Calculated properties

We ran r²SCAN on the Ni₂GaS₃(010) surface (space group Cc) (d_slab = 16.2 Å) and found that its mean NN distance is 2.199 Å, its film thickness t from the outermost nuclear positions is 14.90 Å and its separation of the closest pair of atoms is 2.143 Å.

When the BaIrAs₂(100) surface (space group Cmcm) (d_slab = 11.5 Å) is calculated with r²SCAN, the mean NN distance is 2.660 Å, the film thickness t from the outermost nuclear positions is 9.726 Å and the separation of the closest pair of atoms is 2.368 Å.